Computed values

(1 0 0)-oriented FeCoSn4 surface [No. 97], 2 Sn termination above FeCo / r2SCAN / sphere-integrated magnetic moment of the topmost cobalt atoms 0.97 Bohr magnetons / sphere-integrated magnetic moment of the topmost iron atoms 2.65 Bohr magnetons
(3 1 -1)-oriented Sr2Mn2SnO8 surface [No. 12], 2 O termination above Mn / r2SCAN+U / sphere-integrated magnetic moment of the topmost manganese atoms 2.50 Bohr magnetons
(0 1 0)-oriented beta-BiFeO3 surface [No. 62], a half-occupied layer of BiO termination above O / r2SCAN+U / sphere-integrated magnetic moment of the topmost iron atoms 3.73 Bohr magnetons
(0 0 1)-oriented ScFeSi surface [No. 62], a half-occupied layer of Si termination above a half-occupied layer of Fe, a half-occupied layer of Fe, a half-occupied layer of Si and Sc / r2SCAN / sphere-integrated magnetic moment of the topmost iron atoms 2.43 Bohr magnetons
(1 1 1)-oriented γ′-Fe3PdN surface, a half-occupied layer of N termination above Fe3Pd / r2SCAN / sphere-integrated magnetic moment of the topmost iron atoms 2.84 Bohr magnetons / sphere-integrated magnetic moment of the topmost palladium atoms 0.41 Bohr magnetons
(0 1 1)-oriented YbCuW2O8 surface [No. 13], a half-occupied layer of O termination above CuO / r2SCAN / sphere-integrated magnetic moment of the topmost ytterbium atoms 0.71 Bohr magnetons
(0 0 1)-oriented Ce2WC2 surface [No. 136], 2 Ce termination above C / r2SCAN / sphere-integrated magnetic moment of the topmost cerium atoms 0.85 Bohr magnetons
(1 3 0)-oriented VCr2C2 surface [No. 63], V termination above C / r2SCAN / sphere-integrated magnetic moment of the topmost chromium atoms 2.40 Bohr magnetons
(1 3 1)-oriented Fe5B6 surface [No. 65], B termination above Fe2B2 / r2SCAN / sphere-integrated magnetic moment of the topmost iron atoms 2.35 Bohr magnetons
(0 1 0)-oriented AgOF surface [No. 2], F termination above Ag / r2SCAN / sphere-integrated magnetic moment of the topmost oxygen atoms 0.47 Bohr magnetons
(1 0 0)-oriented VNiGe surface [No. 62], V termination above Ni / r2SCAN / sphere-integrated magnetic moment of the topmost vanadium atoms 1.77 Bohr magnetons
(0001)-oriented BaNi2(PO4)2 surface [No. 148], a half-occupied layer of Ba termination above O / r2SCAN+U / sphere-integrated magnetic moment of the topmost nickel atoms 1.71 Bohr magnetons
MnCo3Ga4 [P4/mmm], (104) surface, ending in MnCo3Ga4 over MnCo3Ga4 / r2SCAN / sphere-integrated magnetic moment of the topmost cobalt atoms 1.36 Bohr magnetons / sphere-integrated magnetic moment of the topmost manganese atoms 3.87 Bohr magnetons
UCuGa [P63/mmc], (0001) surface, ending in half a plane of U over CuGa / r2SCAN / sphere-integrated magnetic moment of the topmost uranium atoms 2.80 Bohr magnetons
(1 2 1)-oriented MnNi4 surface [No. 87], MnNi4 termination above MnNi4 / r2SCAN / sphere-integrated magnetic moment of the topmost nickel atoms 0.80 Bohr magnetons / sphere-integrated magnetic moment of the topmost manganese atoms 3.88 Bohr magnetons
(1 0 0)-oriented Cr4GeTe8 surface [No. 216], 2 Te termination above Cr2Te2 / r2SCAN+rVV10 / sphere-integrated magnetic moment of the topmost chromium atoms 3.15 Bohr magnetons
(0 1 0)-oriented double perovskite Sr2InIrO6 surface, O termination above O / r2SCAN / sphere-integrated magnetic moment of the topmost iridium atoms 0.87 Bohr magnetons
cubic Laves phase YCo2 [Fd-3m], (111) surface, ending in half a plane of Co over Y / r2SCAN / sphere-integrated magnetic moment of the topmost cobalt atoms 1.91 Bohr magnetons / sphere-integrated magnetic moment of the topmost yttrium atoms 0.28 Bohr magnetons
(1 0 0)-oriented Ti2VO6 surface [No. 136], 3 O termination above Ti2V / r2SCAN+U / sphere-integrated magnetic moment of the topmost vanadium atoms 0.73 Bohr magnetons
Sr5V3O13 [P63/m], (10-11) surface, ending in half a plane of O over half a plane of Sr, O, half a plane of O and SrVO / r2SCAN / sphere-integrated magnetic moment of the topmost oxygen atoms 0.00 Bohr magnetons
(1 3 1)-oriented Mg2NiO3 surface [No. 12], Mg2NiO3 termination above Mg2NiO3 / r2SCAN+U / sphere-integrated magnetic moment of the topmost nickel atoms 1.68 Bohr magnetons
(01-12)-oriented CrMoF6 surface [No. 148], F termination above 2 F / r2SCAN+U / sphere-integrated magnetic moment of the topmost chromium atoms 2.27 Bohr magnetons / sphere-integrated magnetic moment of the topmost molybdenum atoms 1.66 Bohr magnetons
Co3Ge2 [R-3m], (01-12) surface, ending in Co over Ge / r2SCAN / sphere-integrated magnetic moment of the topmost cobalt atoms 1.38 Bohr magnetons
eskolaite (Cr2O3), (0001) surface plane, Cr termination above 3 O / r2SCAN+U / sphere-integrated magnetic moment of the topmost chromium atoms 2.17 Bohr magnetons